DFT results

DFT-LDA run on SrNa2SeS (C2/m, No. 12) (remark: doubtful: it includes the strain energy of another functional's geometry) finished: enthalpy of mixing ΔH_mix from the P-3m1 end members SrNa2S2 and SrNa2Se2 = 6.683 meV atom⁻¹